crystal & symmetry & functional & result \\
\hline
Ca2Pt3Si & R-3m & DFT-r2SCAN & shear modulus G 55.8 GPa; elastic modulus (E) 147 GPa; Poisson's ratio (μ) 0.32; theoretical density 10.7 g/cc; inverse volume compressibility 136 GPa; Ranganathan–Ostoja-Starzewski anisotropy index 0.90 \\
Co$_{3}$Ni & P-6m2, #187 & DFT-r2SCAN & average Bader volume of Co 10.6 Å3; average Bader volume of Ni 10.8 Å3 \\
Hf3Mn2Ir & P4/mmm & DFT-r2SCAN & magnitude of the Hf spin magnetic moment with spin-orbit coupling 0.11 Bohr magnetons; magnitude of the Mn spin magnetic moment with spin-orbit coupling 0.65 Bohr magnetons; spin contribution to the total magnetic moment with SOC 0.68 μB per formula unit \\
Y$_{5}$AgS$_{4}$ & C2/m, #12 & DFT-r2SCAN & average Bader volume of Ag 33.3 Å3; average Bader volume of Y 15.6 Å3; average Bader volume of S 27.4 Å3 \\